Calculated properties

Within binary-encounter-Bethe (BEB) theory on G0W0 levels//ωB97X-D3(BJ), gaseous In(SiH3)2 (name: bis(silyl)indium) (remark: this method missed its lab check) is found to have a maximum total EI cross section of 14.8 Å².

outward P diffusion at the Si-terminated (112) surface of tetragonal MoSi2 (areal density 1.2 P atoms/nm², from the strongest binding site no more than 2.15 Å below the surface to the strongest one on it) was studied in rev-vdW-DF2 + harmonic transition-state theory (remark: not checked against measurements; a host atom moved far off its site; metastable, as a structure with a displaced host atom lies over 1 eV lower; the saddle leads to a state with a displaced host atom), where its log10 k (k in s⁻¹) at 200 °C equals 12.3, its log10 k (k in s⁻¹) at 300 °C equals 12.5 and its log10 k (k in s⁻¹) at 400 °C equals 12.6.

Within DD-PBE0 on HSE06 geometries, a H–F defect pair (H_i–F_O) in zircon (ZrSiO4) (charge -1, spin 1/2, about C1 symmetry, nucleus: Zr with 7 O at 2.19 to 2.35 Å and 1 F at 2.30 Å, with the most spin) (remark: hardly checked against measurements for such a metal; the orbital term is left out, and may be large; the isotropic part lacks core polarization) is found to have a b(⁹¹Zr) (axial hf coupling, A∥ = a + 2b) of 24.1 MHz.

A Si–Mg defect pair (Si_Al–Mg_Al) in corundum (Al2O3) (charge -1, spin 1/2, about C1 symmetry, nucleus: Al with 6 O at 1.83 to 2.01 Å, 3.37 Å from the atom with the most spin) was studied in PBEsol on HSE06 geometries (remark: this charge is never the stable one), where its quadrupole coupling constant CQ(²⁷Al) equals 2.37 MHz and its local spin population from Voronoi analysis equals 0.007 electrons.

The reaction O-Mg(C5H5)* + H2O2 → O-Mg(OOH)* + CpH (co-reactant's ligand exchange; following O-H* + MgCp2 → O-Mg(C5H5)* + CpH; the grafted Mg is bonded to one O and one OH of the surface) on α-cristobalite SiO2(101) slab with 4.9 single Si–OH groups per square nanometer of surface (cell area 1.63 nm²) was studied in rev-vdW-DF2//r2SCAN+rVV10 (remark: r2SCAN+rVV10 missed its lab check on barriers; a lower path may exist), where its barrier height ΔE‡ referenced to the adsorbed reactant state equals 0.32 eV, its ΔE‡ relative to separated reactants equals -0.53 eV, its Ea,rev (from adsorbed products) equals 0.43 eV and its largest energy rise from any state to any later state along the reaction coordinate, including product desorption equals 0.66 eV.

gas-phase protolytic ligand exchange between ZrF4 and HN(CH3)2 forming Zr(N(CH3)2)F3 and HF was studied in r2SCAN-D4//ωB97X-D3(BJ) (remark: the same calculation in ωB97M-V missed its lab check on activation energies; the saddle lies below the separated products), where its singlet TS enthalpy relative to isolated reactants (T = 298 K) equals 74.0 kJ/mol.

Within ωB97M-V//ωB97X-D3(BJ), the homogeneous gas-phase step Ir(Me-amd)(CO)2 + CH3 ⟶ Ir(CH3NC(CH3)NCH2)(CO)2 + CH4, with Me-amd = N,N'-dimethylacetamidinate (Me-amd: N,N'-dimethylacetamidinate) is found to have a κ_Eckart (highest TS, 100 °C) of 5.5, a κ_Eckart (highest TS, 200 °C) of 2.8, a κ_Eckart (highest TS, 300 °C) of 2 and a κ_Eckart (highest TS, 400 °C) of 1.6.

the reaction CH3CH2OH* → CH2CH2OH* + H* on Ru(0001) precovered with 5.9 CH3 per nm² (1.02 nm² cell) was studied in RPBE//rev-vdW-DF2 (remark: not checked against measurements), where its energy of reaction with all species adsorbed separately equals 0.27 eV.

Within HSE, a W interstitial (W_i) in zinc-blende Si0.5Ge0.5 (space group #216) (an ordered alloy, charge +1, spin 1/2, about C3v symmetry, nucleus: W with 4 Si at 2.44 to 2.52 Å and 6 Ge at 2.79 to 2.87 Å, part of the defect and with the most spin) (remark: transition-metal guests' couplings missed their lab check; sensitive to the k-mesh; rough, as it's sensitive to the k-mesh; the orbital term is left out, and may be large; the isotropic part lacks core polarization; in a test radical the isotropic part was over 25% off the all-electron value) is found to have an axial hyperfine parameter b for ¹⁸³W (with A∥ = a + 2b) of 9.41 MHz.

A F–B defect pair (F_O–B_Mg) in rock-salt MgO (charge -1, spin 1/2, about Cs symmetry, nucleus: Mg with 5 O at 2.02 to 2.42 Å and 1 B at 2.25 Å, 2.25 Å from the atom with the most spin) was studied in r2SCAN on HSE06 geometries, where its magnesium-25 quadrupole coupling constant eQV_zz/h equals -11.5 MHz and its local spin population from Voronoi analysis equals 0.084 electrons.

An O atom (bonded to 2 In and 1 Zn; 3.62 Å from the defect) at an O vacancy (charge 0; the missing O was bonded to 2 In and 2 Ga; nearest metals Ga at 1.8 Å, In at 1.9 Å, Ga at 2.4 Å, In at 2.6 Å and Ga at 3.4 Å) in amorphous InGaZnO4 of low density (5.53 g/cm³) was studied in r²SCAN (remark: not checked against measurements; a learned potential made the glass; with the core hole its sign may differ), where its O 1s binding energy shift in the initial-state approximation, relative to the O mean in the pristine film equals -0.49 eV and its initial-state O 1s core-level binding energy shift relative to the same atom in the defect-free structure equals -0.35 eV.

the initial complex formed between Nb(CH3O)5 and HCOOH in the gas phase before protolytic cleavage to Nb(CH3O)4(HCOO) and CH3OH (spin multiplicity 1) was studied in PBE0-D3(BJ)//ωB97X-D3(BJ) (remark: not checked against measurements), where its relative enthalpy ΔH at 298 K (isolated reactants taken as zero) equals -38.5 kJ/mol.